Simulation summary

When a surface Zn atom (bonded to 3 O, and to N of the adsorbate; 1.6 Å below the adsorbate-free surface's top heavy atom) beside reacted ZrCp(NMe2)3 (split into C9H17N2Zr (on O and Zn) and C2H6N (on Ga)) on bare a-InGaZnO₄ surface (adsorbed at an areal density of 0.86/nm²) is calculated with HSE06 ΔSCF on r2SCAN+rVV10 geometries (remark: its lab check passed, but had no case like this; one small patch, and a learned potential made the glass; other products may be lower), the core-level Zn 2p3/2 binding-energy shift (relative to the substrate's own line) is -0.08 eV.